Computed values

the gas-phase dissociation i-C3F7 → CF3CF + CF3 (parent molecule: heptafluoroisopropyl radical) was studied in ωB97M-V//ωB97X-D3(BJ) (remark: not checked against measurements), where its ΔE$_{diss}$(0 K) equals 3.73 eV.
Within r2SCAN-D4//ωB97X-D3(BJ), the gas-phase bond fission of CHFI yielding CFI + H (remark: not checked against measurements) is found to have a ΔE$_{diss}$(0 K) of 3.45 eV.